Simulation summary

Ti2RuNi2Al5 in P4/mmm by DFT-r2SCAN -> formation enthalpy -0.6 eV/atom